compound & space group & method & result \\
\hline
intermetallic MgIn9Bi2 & P4/mmm & DFT-r2SCAN & D(E_F) with spin-orbit interaction 0.48 per eV per atom \\
titanium palladium antimonide (Ti2Pd8Sb) & C2/m & DFT-r2SCAN & D(E_F) with spin-orbit interaction 0.55 per eV per atom \\
Sc6SbAs2S3 & C2/m & DFT-r2SCAN & D(E_F) with spin-orbit interaction 0.38 per eV per atom \\
intermetallic LaPdPb & P-62m & DFT-r2SCAN & D(E_F) with spin-orbit interaction 0.32 per eV per atom \\
strontium europium rhenium oxide (Sr2EuReO6) & P21/c & DFT-r2SCAN & D(E_F) with spin-orbit interaction 0.47 per eV per atom \\
MnCuAu & I4mm & DFT-r2SCAN & D(E_F) with spin-orbit interaction 0.27 per eV per atom \\
Ca3Zn4Sn4 & Immm & DFT-r2SCAN & D(E_F) with spin-orbit interaction 0.16 per eV per atom \\
Th3Al2C2 & I4/mmm & DFT-r2SCAN & D(E_F) with spin-orbit interaction 0.34 per eV per atom \\
strontium gold bismuth arsenide (Sr2Au2BiAs) & P-6m2 & r²SCAN+rVV10 & D(E_F) with spin-orbit interaction 0.09 per eV per atom \\
La2Zn3Sn3 & Pmmm & DFT-r2SCAN & D(E_F) with spin-orbit interaction 0.44 per eV per atom \\
intermetallic ScMgPt & Cmcm & DFT-r2SCAN & D(E_F) with spin-orbit interaction 0.60 per eV per atom; E_coh (SOC) 4.55 eV atom⁻¹ \\
intermetallic MgHf4Ru5 & P4/mmm & DFT-r2SCAN & D(E_F) with spin-orbit interaction 0.37 per eV per atom; E_coh (SOC) 6.34 eV atom⁻¹ \\